[r²SCAN] PtRaP [No. 198], (210) facet: electron work function = 2.58 eV
[r²SCAN] CuCa₂Si₂ [No. 63], (010) facet: electron work function = 2.70 eV
[PBE] RhY₂ [No. 140], (100) facet: electron work function = 2.53 eV
[r²SCAN+rVV10] InCa₂N [No. 63], (021) facet: electron work function = 2.65 eV
[PBE] Sc3Zr [I4/mmm], (101) surface: electron work function = 3.03 eV
[r²SCAN+rVV10] nickel diantimonide [No. 58], (010) facet, no spin: electron work function = 4.70 eV
[PBE] NiLaAsO [No. 129], (101) facet, no spin: electron work function = 3.93 eV
[r²SCAN] CaAuPb [Pnma], (101) surface, another cut: electron work function = 4.06 eV
[r²SCAN] LaPdP [P63/mmc], (10-12) surface: electron work function = 3.01 eV
[PBE] Cu₂KS₂ [No. 139], (103) facet: electron work function = 4.39 eV
[r²SCAN+rVV10] RbCoS2 [C2/c], (010) surface: electron work function = 3.97 eV
[r²SCAN+rVV10] PdRhAs [No. 62], (001) facet: electron work function = 4.76 eV
[r²SCAN+rVV10] inverse perovskite PbBa₃O, (211) facet: electron work function = 2.18 eV
[PBE] MgZn2-type Tc₂Y, (101̄0) facet: electron work function = 3.14 eV
[r²SCAN+rVV10] Ti₃As₂S₆ [No. 166], (0001) facet: electron work function = 5.29 eV
[r²SCAN+rVV10] PtRa₂ [No. 225], (111) facet: electron work function = 2.50 eV
[r²SCAN] Ru₃Ta₆La [No. 123], (001) facet: electron work function = 2.20 eV
[r²SCAN+rVV10] PdSrSb [No. 62], (210) facet: electron work function = 3.74 eV
[PBE] BiCaBa [No. 139], (001) facet: electron work function = 1.90 eV
[PBE] MoV [No. 129], (110) facet: electron work function = 4.61 eV
[PBE] SrPt [P63/mmc], (10-10) surface: electron work function = 2.05 eV
[r²SCAN+rVV10] Au₂ScLi [No. 225], (110) facet: electron work function = 3.70 eV
[PBE] Pt₆Li₃Cs [No. 189], (0001) facet: electron work function = 1.34 eV
[r²SCAN] OsThSi₃ [No. 107], (110) facet: electron work function = 4.09 eV